First-principles data

LDA run on W2MoReS8 (space group P3m1), +3% shear strain between [1-100] and [0001] finished: calculated band gap = 0.0 eV